We ran DFT-PBEsol on ordered W<sub>0.5</sub>Mo<sub>0.5</sub> [Cmme, no. 67] (-0.8% isotropic strain within the (001) plane) and found that its minimum optical phonon frequency ω<sub>min</sub> at the Γ point (imaginary modes negative) is 103.2 cm-1. We ran SevenNet-0 (machine-learned potential) on LaSrAlTiO<sub>6</sub> [F-43m, no. 216] and found that its minimum optical phonon frequency ω<sub>min</sub> at the Γ point (imaginary modes negative) is -129.3 cm-1. We ran PET-OMat-S (machine-learned potential) on Cd<sub>3</sub>Hg<sub>3</sub>Zn<sub>2</sub>Se<sub>8</sub> [Cmm2, no. 35] (+1.6% isotropic strain within the (001) plane) and found that its minimum optical phonon frequency ω<sub>min</sub> at the Γ point (imaginary modes negative) is 23.13 cm-1. We ran DFT-PBEsol on GeSnO4 [P63mc] (on the lattice of GeTiO4) and found that its minimum optical phonon frequency ω<sub>min</sub> at the Γ point (imaginary modes negative) is -221.8 cm-1, its direction-averaged optical dielectric constant is 2.365, its long-wavelength refractive index n<sub>∞</sub> averaged over polarisation directions is 1.538 and its extraordinary minus ordinary refractive index is -0.001. We ran MACE-MPA-0 (machine-learned potential) on Ta5WN3 [Cm] and found that its minimum optical phonon frequency ω<sub>min</sub> at the Γ point (imaginary modes negative) is 74.86 cm-1. We ran MACE-MPA-0 (machine-learned potential) on LaScAl<sub>2</sub>O<sub>6</sub> [P4/mmm, no. 123] and found that its minimum optical phonon frequency ω<sub>min</sub> at the Γ point (imaginary modes negative) is -257.7 cm-1. We ran PET-OMat-S (machine-learned potential) on CoNi2Fe [I-4m2] and found that its minimum optical phonon frequency ω<sub>min</sub> at the Γ point (imaginary modes negative) is 196.0 cm-1. We ran PET-MAD-S 1.6 (machine-learned potential) on HfZr<sub>3</sub>Si<sub>2</sub>Ge<sub>2</sub> [Pm, no. 6] and found that its minimum optical phonon frequency ω<sub>min</sub> at the Γ point (imaginary modes negative) is 100.7 cm-1.